Computed values

As measured, BaSe (Fm-3m) has a cohesive energy of 191 kcal/mol (298 K). As measured, BaSe (cubic, Fm-3m) has a density of 5.02 g/cm³ (298 K). When B2 barium selenide is calculated with r²SCAN+rVV10, the energy above hull is 154 meV/atom, the cohesive energy is 4.70 eV/atom and the density is 5.82 g/cm³. When Sr4GeN4 [P21/c] (at 300 K) is calculated with DFT-r2SCAN, the frequency below which heat is carried (50%) is 40 cm-1 and the frequency below which heat is carried (90%) is 138 cm-1. We ran r²SCAN with spin–orbit coupling on free holes in hexagonal Ba3Co(CN)3 [P63/m] (remark: The undoped crystal's own electrons and holes change the coefficient by 10 μV/K or more up to 10¹⁸ per cm³ at 600 K and up to 10¹⁹ at 900 K, and the second set's often at heavier doping and lower temperature too. Those values hang on the gap, and on giving electrons and holes the same relaxation time. r2SCAN usually makes a gap too narrow. HSE06 gives these bands a gap of 1.18 eV) and found that its Seebeck coefficient at 600 K (doping 1e+18 per cm³) is 697 μV/K, its Seebeck coefficient at 600 K (doping 1e+19 per cm³) is 533 μV/K, its Seebeck coefficient at 600 K (doping 1e+20 per cm³) is 335 μV/K and its Seebeck coefficient at 600 K (doping 1e+21 per cm³) is 134 μV/K. When Bi2MgS4 [C2/m] is calculated with DFT-r2SCAN, the isochoric specific heat at 298 K is 0.285 J/(g K). We ran r²SCAN+U on NiTiO3 [R3c] (at 600 K) and found that its lattice thermal conductivity is 6.3 W/(m K), its isotopically pure lattice thermal conductivity is 6.3 W/(m K), its lattice thermal conductivity in 100 nm grains is 4.8 W/(m K), its lattice thermal diffusivity is 1.7 mm²/s, its isochoric heat capacity is 3.79 MJ/(m³ K) and its heat capacity weighted anharmonic linewidth percent of frequency is 3.6. When orthorhombic scandium monogermanide (ScGe) [Cmcm] is calculated with DFT-r2SCAN, the plasma energy is 4.0 eV, the root mean square Fermi speed is 0.50 ×10⁶ m/s, the coupling weighted logarithmic mean phonon energy is 20 meV, the coupling weighted root mean square phonon energy is 23 meV, the lambda times mean square phonon energy is 140 meV² and the phonon energy below which half of lambda lies is 22 meV. When free holes in α-lead fluoride [Pnma] is calculated with HSE06 with spin–orbit coupling, the Seebeck coefficient at 300 K (doping 1e+18 per cm³) is 623 μV/K, the Seebeck coefficient at 300 K (doping 1e+19 per cm³) is 425 μV/K, the Seebeck coefficient at 300 K (doping 1e+20 per cm³) is 237 μV/K and the Seebeck coefficient at 300 K (doping 1e+21 per cm³) is 99 μV/K. When n-type conduction in monoclinic AgBiO2 [P21/m] is calculated with r²SCAN with spin–orbit coupling, the Seebeck coefficient at 300 K (doping 1e+18 per cm³) is -405 μV/K, the Seebeck coefficient at 300 K (doping 1e+19 per cm³) is -214 μV/K and the Seebeck coefficient at 300 K (doping 1e+20 per cm³) is -70 μV/K. When Cu2ZnSnS4 [I-42m] is calculated with DFT-r2SCAN, the mean on site force constant (Cu) is 62 N/m, the mean on site force constant (Zn) is 101 N/m, the mean on site force constant (Sn) is 206 N/m and the mean on site force constant (S) is 147 N/m. When orthorhombic IST (In3SbTe2) [Immm] is calculated with DFT-r2SCAN, the superconducting gap is 0.052 meV, the London penetration depth is 41 nm, the coherence length is 3200 nm, the Sommerfeld coefficient with phonon enhancement is 5.7 mJ/(K² mol of formula units), the states of both spins at Fermi level is 0.28 per eV per atom and the plasma energy is 5.7 eV. We ran r²SCAN+rVV10 on orthorhombic rubidium disulfide (Rb2S2) [Immm] and found that its rms displacement along one axis at 298 K (Rb) is 0.172 Å and its rms displacement along one axis at 298 K (S) is 0.172 Å. When n-type conduction in orthorhombic iodyl fluoride (IO2F) [P212121] is calculated with HSE06 with spin–orbit coupling, the Seebeck coefficient at 300 K (doping 1e+18 per cm³) is -536 μV/K, the Seebeck coefficient at 300 K (doping 1e+19 per cm³) is -338 μV/K, the Seebeck coefficient at 300 K (doping 1e+20 per cm³) is -144 μV/K and the Seebeck coefficient at 300 K (doping 1e+21 per cm³) is -34 μV/K.